Computed values

the reaction Ir(C2H4)2(Cp)* → Ir(cyclo[CCHCHCHCH])(C2H4)2* + H* on Ir(211) by optB88-vdW//rev-vdW-DF2 (remark: the same calculation in rev-vdW-DF2 missed its lab check; the barrier may be far too high, as the path may not begin at the reactant's lowest pose; it probably has a faster way to split) => energy of the transition state relative to the gas-phase reactant -3.51 eV
CH3CH(CH3)OH* → CH3CH(CH2)OH* + H* on Rh(111) with 1.3 hfac ligands per nm² preadsorbed, 1.57 nm² cell, hfac: hexafluoroacetylacetonate by optB88-vdW//rev-vdW-DF2 (remark: the same calculation in rev-vdW-DF2 missed its lab check on clean surfaces' barriers; any barrier to entering the layer is left out) => energy of the transition state relative to the gas-phase reactant -0.79 eV